Simulation summary

| crystal | symmetry | theory | result |
|---|---|---|---|
| C₁₁H₁₈Cl₂N₄OPdS | P-1 | r2SCAN+rVV10 shifted to the HSE06 gap | RI at 589 nm (23° from the c axis) 1.65; real part of the refractive index at 589 nm with the electric field 36° off the a axis 1.78; refractive index n at 7° from [010] (λ = 589 nm) 1.80 |
| H₂O₁₀S₂U | P2₁/c | r2SCAN shifted to the HSE06 gap with spin–orbit coupling | principal refractive index at 589 nm (axis nearly normal to the ab plane) 1.60; refractive index for 589 nm light polarised parallel to the b-axis 1.63; real part of the refractive index at 589 nm with the electric field 3° off the a axis 1.66 |
| K₃Pr₃S₈Zr | R-3m | r2SCAN+rVV10 shifted to the HSE06 gap | n_o(589 nm) 2.45; refractive index n in the crystallographic c direction at λ = 589 nm 2.21 |
| DyH₆O₆P₃ | C2/m | r2SCAN+rVV10 shifted to the HSE06 gap | real part of the refractive index at 589 nm with the electric field 9° off the a axis 1.60; principal refractive index at 589 nm (axis nearly normal to the ab plane) 1.63; refractive index for 589 nm light polarised parallel to the b-axis 1.63 |
| PbNiF6 | R-3 | r2SCAN+U shifted to the HSE06 gap | n_o(589 nm) 1.69; refractive index n in the crystallographic c direction at λ = 589 nm 1.71 |
| ordered Hf₀.₅Ti₀.₅CoBi | Pm | r2SCAN shifted to the HSE06 gap | real part of the refractive index at 589 nm with the electric field 3° off the a axis 7.12; refractive index for 589 nm light polarised parallel to the b-axis 7.17; principal refractive index at 589 nm (axis nearly normal to the ab plane) 7.36 |
| Sr4N2AtBr | R-3m | r2SCAN shifted to the HSE06 gap with spin–orbit coupling | n_o(589 nm) 2.38; refractive index n in the crystallographic c direction at λ = 589 nm 2.42 |
| Hg2SeO2F2 | P2/c | r2SCAN+rVV10 shifted to the HSE06 gap | refractive index for 589 nm light polarised parallel to the b-axis 1.91; RI at 589 nm (17° from the c axis) 2.00; real part of the refractive index at 589 nm with the electric field 14° off the a axis 2.35 |
| C₁₀H₁₄N₂NiO₆ | P2₁ | r2SCAN+rVV10 shifted to the HSE06 gap | refractive index for 589 nm light polarised parallel to the b-axis 1.59; real part of the refractive index at 589 nm with the electric field 12° off the a axis 1.62; RI at 589 nm (19° from the c axis) 1.71 |
| PbSn3S4 | Pm | r2SCAN+rVV10 shifted to the HSE06 gap | principal refractive index at 589 nm (axis nearly normal to the ab plane) 4.37; real part of the refractive index at 589 nm with the electric field 9° off the a axis 4.68; refractive index for 589 nm light polarised parallel to the b-axis 5.25 |
| C11H11NOS2 | P-1 | r2SCAN+rVV10 shifted to the HSE06 gap | RI at 589 nm (35° from the c axis) 1.62; refractive index n at 40° from [010] (λ = 589 nm) 2.00; real part of the refractive index at 589 nm with the electric field 34° off the a axis 2.53 |
| KVBrCl6 | C2 | r2SCAN+rVV10 shifted to the HSE06 gap | refractive index for 589 nm light polarised parallel to the b-axis 1.82; RI at 589 nm (7° from the c axis) 1.94; refractive index at 589 nm nearly normal to the bc plane 2.33 |
| C₁₄H₁₀O₂N₂Cl₂ | P-1 | r2SCAN+rVV10 shifted to the HSE06 gap | refractive index n at 18° from [010] (λ = 589 nm) 1.55; real part of the refractive index at 589 nm with the electric field 21° off the a axis 2.03; RI at 589 nm (24° from the c axis) 2.84 |
| AtBa₂P | R-3m | r2SCAN+rVV10 shifted to the HSE06 gap | n_o(589 nm) 2.82; refractive index n in the crystallographic c direction at λ = 589 nm 2.75 |
| TlPuGeO5 | P-1 | r2SCAN shifted to the HSE06 gap | real part of the refractive index at 589 nm with the electric field 5° off the a axis 2.45; refractive index n at 17° from [010] (λ = 589 nm) 2.56; principal refractive index at 589 nm (axis nearly normal to the ab plane) 2.76 |
| CuMg₂O₆Te | P1 | r2SCAN shifted to the HSE06 gap | refractive index n at 60° from [010] (λ = 589 nm) 1.85; refractive index n at 31° from [010] (λ = 589 nm) 1.92; RI at 589 nm (34° from the c axis) 1.93 |
| Pb8MnSi6O21 | R-3c | r2SCAN+U shifted to the HSE06 gap | n_o(589 nm) 2.04; refractive index n in the crystallographic c direction at λ = 589 nm 2.02 |
| MnCmGe2O7 | Cmme | r2SCAN+U shifted to the HSE06 gap | refractive index along the a axis at 589 nm 1.95; refractive index for 589 nm light polarised parallel to the b-axis 2.06; refractive index n in the crystallographic c direction at λ = 589 nm 2.04 |
| LiCe2HO3 | Immm | r2SCAN shifted to the HSE06 gap | refractive index along the a axis at 589 nm 2.58; refractive index for 589 nm light polarised parallel to the b-axis 2.69; refractive index n in the crystallographic c direction at λ = 589 nm 2.68 |
| Cs₃O₅Os | Cmcm | r2SCAN shifted to the HSE06 gap | refractive index along the a axis at 589 nm 2.19; refractive index for 589 nm light polarised parallel to the b-axis 1.89; refractive index n in the crystallographic c direction at λ = 589 nm 1.95 |
| ZnSbF5 | C2/c | r2SCAN shifted to the HSE06 gap | refractive index for 589 nm light polarised parallel to the b-axis 1.60; real part of the refractive index at 589 nm with the electric field 23° off the a axis 1.64; RI at 589 nm (43° from the c axis) 1.67 |
| AsO₅PuRb | C2/c | r2SCAN shifted to the HSE06 gap | RI (589 nm, ⊥ bc plane) 1.75; refractive index for 589 nm light polarised parallel to the b-axis 1.80; refractive index n in the crystallographic c direction at λ = 589 nm 2.16 |
| Br₃IMgRb₂ | Immm | r2SCAN+rVV10 shifted to the HSE06 gap | refractive index along the a axis at 589 nm 1.76; refractive index for 589 nm light polarised parallel to the b-axis 1.79; refractive index n in the crystallographic c direction at λ = 589 nm 1.76 |
| RbScSe4 | P4/nbm | r2SCAN+rVV10 shifted to the HSE06 gap | n_o(589 nm) 3.53; refractive index n in the crystallographic c direction at λ = 589 nm 2.46 |
| Cl₈In₃Na₃V | R-3m | r2SCAN+U+rVV10 shifted to the HSE06 gap | n_o(589 nm) 1.98; refractive index n in the crystallographic c direction at λ = 589 nm 2.00 |
| Mg₂N₄ScU | P2/m | r2SCAN shifted to the HSE06 gap | refractive index at 589 nm nearly normal to the bc plane 2.45; refractive index for 589 nm light polarised parallel to the b-axis 2.69; RI at 589 nm (10° from the c axis) 2.77 |
| BF₉Sn₃ | P2₁/c | r2SCAN+rVV10 shifted to the HSE06 gap | refractive index for 589 nm light polarised parallel to the b-axis 1.74; real part of the refractive index at 589 nm with the electric field 10° off the a axis 1.75; RI at 589 nm (18° from the c axis) 1.76 |
| ordered HgI₀.₅Br₁.₅ | Pmm2 | r2SCAN+rVV10 shifted to the HSE06 gap | refractive index along the a axis at 589 nm 2.36; refractive index for 589 nm light polarised parallel to the b-axis 2.53; refractive index n in the crystallographic c direction at λ = 589 nm 2.40 |
| B₃Ga₂Li₂O₉Rb | P2/c | r2SCAN shifted to the HSE06 gap | real part of the refractive index at 589 nm with the electric field 42° off the a axis 1.57; refractive index for 589 nm light polarised parallel to the b-axis 1.64; RI at 589 nm (44° from the c axis) 1.64 |
| SrAl2As2 | R-3m | r2SCAN+rVV10 shifted to the HSE06 gap | n_o(589 nm) 3.66; refractive index n in the crystallographic c direction at λ = 589 nm 4.20 |
| Ba4Co2S4I5 | I4/m | r2SCAN+rVV10 shifted to the HSE06 gap | n_o(589 nm) 2.32; refractive index n in the crystallographic c direction at λ = 589 nm 2.48 |
| Cl₂NdO₂Sm | P4mm | r2SCAN shifted to the HSE06 gap | n_o(589 nm) 2.03; refractive index n in the crystallographic c direction at λ = 589 nm 1.99 |